r2SCAN+U run on MnIO₂ (space group R-3m, rhombohedral) finished: mean Bader atomic volume of manganese = 10.0 Å^3, mean Bader atomic volume of iodine = 24.4 Å^3, mean Bader atomic volume of oxygen = 13.4 Å^3